Within HSE06, chlorine replacing phosphorus (Cl(P)) in cubic aluminium phosphide is found to have a distance from the Cl atom to its nearest neighbour, Al (charge 0) of 2.48 Å and a displacement of the Cl atom from the lattice site (charge 0) of 0.18 Å.
Chlorine replacing oxygen (Cl(O)) in rhombohedral lanthanum aluminum oxide [R3̄c, #167] was studied in DD-RSH-CAM, where its distance from the Cl atom to its nearest neighbour, Al (charge +1) equals 2.22 Å and its displacement of the Cl atom from the lattice site (charge +1) equals 0.12 Å.
Within DD-RSH-CAM, interstitial Cl in CuAu-ordered GaAlAs2 [P-4m2] (an ordered alloy) is found to have a distance from the Cl atom to its nearest neighbour, Al (charge +1) of 2.20 Å and a distance from the Cl atom to its nearest neighbour, Al (charge -1) of 2.30 Å.